[DFT-PBEsol] tetragonal HfPt2Si2 (1 0 0) surface in I4/mmm, tetragonal, slab thickness = 7.9 Å: calculated band gap = 0.00 eV
[DFT-HSE06] cubic Al4Cu3Pt in Im-3m, cubic: calculated band gap = 0.00 eV